With r²SCAN, we obtain for Ti2CN (space group Cmc21) a ρ of 4.952 g/cm³, a mean nearest-neighbour distance of 2.163 Å, a unit-cell parameter a of 5.384 Å, a cell length b of 5.915 Å, a c lattice constant of 5.128 Å and an average of the 6 shortest interatomic distances from the Ti site of 2.175 Å.
With r²SCAN, we obtain for Hg4SiGe3 (space group R3m) a mean atomic volume of 26.4 Å³ per atom.
With HISS, we obtain for cubic titanium osmium silicide TiOs2Si (space group #225) (remark: doubtful) a computed E_g of 1.04 eV.
With r²SCAN, we obtain for monoclinic BaBi2S3O3 (space group #8) a mean atomic volume of 22.0 Å³ per atom.